Q: What does r²SCAN-D4//rev-vdW-DF2 give for the solid compound Mg(C₆H₁₃N)(C₅H₅)₂ (C₆H₁₃N denotes the species with SMILES NC₁CCCCC₁) (molecular solid, P21/c, 8 f.u. per primitive cell) (remark: the same calculation in rev-vdW-DF2 missed its lab check on differences between like compounds; the molecule's bonding changes as it leaves the crystal)?
A: The static-lattice sublimation energy is 126.4 kJ mol⁻¹, the ΔH_subl at 298 K (est., static energy less 2RT) is 121.5 kJ mol⁻¹ and the static sublimation energy (D4 dispersion term only) is 67.3 kJ mol⁻¹.